DFT results

* AgMgMnCl6 [P-31c]: HSE06 calculated bandgap energy 0.2 eV